DFT results

tetragonal Sr2Mo2NO5 [P4/mmm] was studied in GGA-PBEsol (remark: without LO-TO splitting), where its top optical phonon equals 740 cm-1.
Within PET-OMat-S (machine-learned potential), tetragonal V4Mo3Co [P4/mmm] (remark: without LO-TO splitting) is found to have a top optical phonon of 296 cm-1.